Simulation summary

compound	case	method	remark	mean effective coordination number of Y	mean bond length of Y [Å]	mean Bader charge of Y [e]	shortest distance from Y to Y [Å]	shortest distance from Y to O vacancy [Å]	mean change in the bond vectors far from the dopants [Å]
m-Hf0.5Zr0.5O2 (001) slab in vacuum (P21/c, 6 cation layers)	layer-ordered Hf/Zr, (2×1) surface cell, no adsorbates, 2 Y on Hf sites with 1 O vacancy per 53 Å² cell, dopants one cation layer below the surface on the face with the lower pre-doping vacuum level	r2SCAN+rVV10	not checked against measurements	5.85	2.234	2.22	3.57	2.00	0.06